DFT results

Task: estimate the r2SCAN+rVV10 result for MoP(10$\bar{1}$0) on top of MgV$_2$O$_6$(001).
Answer: shortest film–substrate distance 1.60 Å and interface dipole potential step ΔV 0.501 eV

Q: What does r2SCAN+rVV10 with HSE06 band edges give for PdSi(101) deposited on Lu$_2$SiO$_5$(20$\bar{1}$) (remark: this method failed a lab check: a barrier's change between two metals on one substrate)?
A: The n-type Schottky barrier height is 2.54 eV and the p-type Schottky barrier height is 3.98 eV.

Q: What does r2SCAN+rVV10 give for Cr(110) on HfO2(−111) (baddeleyite structure)?
A: The interlayer distance at the interface is 1.36 Å.

Q: What does r2SCAN+rVV10 with HSE06 band edges give for Ag(100) deposited on SrS(100) (remark: this method failed a lab check: a barrier's change between two metals on one substrate)?
A: The n-type Schottky barrier height is 1.07 eV and the p-type Schottky barrier height is 2.35 eV.

Task: estimate the r2SCAN+rVV10 result for bilayer TaNiTe2 (remark: this method failed a lab check: work of separation).
Answer: energy per unit area required to separate the layers 0.386 J/m^2

Task: estimate the r2SCAN+rVV10 with HSE06 band edges result for the ScAlN$_2$(110) [wurtzite (10-10)]/CuInSe$_2$(110) interface.
Answer: VBM of the film relative to the substrate -1.11 eV and CBM of the film relative to the substrate 2.36 eV

Task: estimate the r2SCAN+rVV10 result for P213 PtAl(111) on Pnma SrZnO2(001).
Answer: shortest film–substrate distance 1.76 Å and interface dipole potential step ΔV 1.37 eV

As measured, Al on ZrO2 has a Schottky barrier for electrons of 2.7 eV (ALD film on (100) Si, internal photoemission).
Task: estimate the r2SCAN+rVV10 with HSE06 band edges result for Al(111) deposited on t-ZrO$_2$(101), coincidence cell 2 (remark: this method failed a lab check: a barrier's change between two metals on one substrate).
Answer: n-type Schottky barrier height 1.29 eV and p-type Schottky barrier height 4.40 eV

Q: What does r2SCAN+rVV10 give for R3m InGaZnO4(11-20) on R-3 ZnPdF6(01-12)?
A: The work per unit area to separate the interface into two free surfaces is 0.767 J/m^2, the shortest film–substrate distance is 1.84 Å and the interface dipole potential step ΔV is -1.36 eV.

Q: What does r2SCAN+rVV10 give for Pd(110) on top of Ga$_2$Te$_5$(100), coincidence cell 3?
A: The shortest film–substrate distance is 2.48 Å and the interface dipole potential step ΔV is -0.622 eV.

Q: What does r2SCAN+rVV10 give for LaNi$_2$(110) on top of body-centered cubic W(110), coincidence cell 4?
A: The work per unit area to separate the interface into two free surfaces is 3.82 J/m^2, the shortest film–substrate distance is 2.34 Å and the Φ(film) − Φ(substrate) is -2.69 eV.

Q: What does r2SCAN+rVV10 give for the Mo(110)–Y$_2$O$_3$(110) interface (remark: this method failed a lab check: a work of adhesion's change between two substrates)?
A: The reversible work per unit area to separate the interface into two free surfaces is 1.47 J/m^2, the effective work of adhesion min(W$_{sep}$, 2γ_metal) is 1.47 J/m^2 and the angle of contact is 124 deg.